First-principles data

| crystal | space group | functional | V/N [Å³ per atom] |
|---|---|---|---|
| TaZnAg | P4/nmm | PBEsol | 16.0 |